Computed values

HSE06 gives a neutral Cr vacancy (VCr) (4-fold site) in KCr₃O₈ (P1̄) (36 atoms per supercell) an average outward relaxation of the first-neighbor shell around the defect of -0.079 Å and a maximum host-atom displacement Δr_max of 1.161 Å.

r2SCAN predicts that a neutral Pd vacancy (Vac_Pd) in V₃PdCu (I4mm) (25 atoms per supercell) has an average outward relaxation of the first-neighbor shell around the defect of -0.055 Å and a maximum host-atom displacement Δr_max of 0.204 Å.

r2SCAN gives a neutral Sn antisite on the Pb site (SnPb) (site 2 of 5) in Pb₅SnS₃Se₃ (Pm) (24 atoms per supercell) an average outward relaxation of the first-neighbor shell around the defect of -0.019 Å and a maximum host-atom displacement Δr_max of 0.098 Å.

r2SCAN gives a neutral Al vacancy (VAl) (site 2 of 4) in TiCoAl₄ (Amm2) (36 atoms per supercell) an average outward relaxation of the first-neighbor shell around the defect of -0.027 Å and a maximum host-atom displacement Δr_max of 0.245 Å.

r2SCAN gives a neutral Pt antisite on the Zn site (PtZn) (next to 8 La) in La₆PtZn₅ (C2/m) (36 atoms per supercell) an average outward relaxation of the first-neighbor shell around the defect of -0.079 Å and a maximum host-atom displacement Δr_max of 0.195 Å.

r2SCAN gives a neutral P antisite on the In site (PIn) (site 4 of 6) in In₃PSb₂ (P3m1) (36 atoms per supercell) an average outward relaxation of the first-neighbor shell around the defect of -0.109 Å and a maximum host-atom displacement Δr_max of 0.349 Å.

PBEsol gives a neutral Te antisite on the P site (TeP) in UPTe (I4/mmm) (30 atoms per supercell) an average outward relaxation of the first-neighbor shell around the defect of 0.147 Å and a maximum host-atom displacement Δr_max of 0.224 Å.

HSE06 gives a neutral O vacancy (VO) (4-fold site) in Bi₂InO₄F (C2/m) (24 atoms per supercell) an average outward relaxation of the first-neighbor shell around the defect of 0.012 Å and a maximum host-atom displacement Δr_max of 0.255 Å.